| Compound | Case | Functional | Remark | Result |
|---|---|---|---|---|
| low-density a-InGaZnO4 model with ρ = 5.24 g·cm⁻³ | Ga atom (bonded to 4 O at 1.79 to 1.90 Å) (the lower in coupling of 2 such), quenched, defect-free, sample ID 3 | LAK on r2SCAN geometries | such values missed their lab check; a learned potential made the glass; the sign means little, as η is near 1 | ⁷¹Ga quadrupolar coupling constant C_Q 14.1 MHz |
| amorphous Ga2O3 | Ga atom (bonded to 5 O; to 4 O without the defect; 1.83 Å from the defect) at an O vacancy (charge +2; the missing O was bonded to 3 Ga; nearest metals Ga at 1.8 Å, Ga at 2.2 Å, Ga at 2.4 Å, Ga at 2.4 Å and Ga at 3.2 Å) | r2SCAN | such values missed their lab check; a learned potential made the glass; includes a lasting rearrangement of the glass | ⁷¹Ga quadrupolar coupling constant C_Q -6.1 MHz; η (EFG) 0.61 |